First-principles data

Task: estimate the DFT-HSE06 result for Si on As's site next to Zn on Ga's site in zinc-blende GaAs (space group F-43m) (charge -1, spin 1/2, about C3v symmetry, nucleus: As with 4 Ga at 2.45 to 2.46 Å, 8.05 Å from the atom with the most spin, mean of 3 alike) (remark: the isotropic part lacks core polarization; in a test radical the isotropic part was over 25% off the all-electron value).
Answer: arsenic-75 hyperfine tensor eigenvalue with the smallest absolute value 4.06 MHz, intermediate-magnitude principal value of the ⁷⁵As hyperfine tensor 4.49 MHz and arsenic-75 hyperfine tensor eigenvalue with the largest absolute value 18.5 MHz

Task: estimate the DFT-HSE06 result for a complex of Fe on the Ga site and As on the N site in wurtzite GaN (charge 0, spin 5/2, about C3v symmetry, nucleus: As with 3 Ga at 2.27 Å and 1 Fe at 2.30 Å, part of the defect, 2.3 Å from the atom with the most spin) (remark: the isotropic part lacks core polarization; in a test radical the isotropic part was over 25% off the all-electron value).
Answer: arsenic-75 hyperfine tensor eigenvalue with the smallest absolute value 61.4 MHz, intermediate-magnitude principal value of the ⁷⁵As hyperfine tensor 61.4 MHz and arsenic-75 hyperfine tensor eigenvalue with the largest absolute value 93.2 MHz